Simulation summary

At the PBEsol on HSE06 geometries level, Mg on Al's site next to Y on Al's site in wurtzite AlN in P63mc (charge 0, spin 1/2, about Cs symmetry, nucleus: N with 2 Al at 1.87 to 1.88 Å, 1 Mg at 2.12 Å and 1 Y at 2.17 Å, with the most spin) shows a ¹⁴N isotropic hyperfine coupling constant of 15.0 MHz, a ¹⁴N dipolar HFCC A_dip (A∥ = A_iso + 2A_dip) of 22.7 MHz, a ¹⁴N NQCC of 3.31 MHz and a net spin within the atom's Voronoi cell of 0.486 electrons.
At the DD-PBE0 on HSE06 geometries level, the point defect Ca_{Ga} in wurtzite GaN in P63mc (charge 0, spin 1/2, about Cs symmetry, nucleus: N with 4 Ga at 1.93 to 1.96 Å, 2.89 Å from the atom with the most spin, mean of 2 alike) shows a ¹⁴N isotropic hyperfine coupling constant of 3.36 MHz, a ¹⁴N dipolar HFCC A_dip (A∥ = A_iso + 2A_dip) of 3.61 MHz, a ¹⁴N NQCC of 0.30 MHz and a net spin within the atom's Voronoi cell of 0.064 electrons.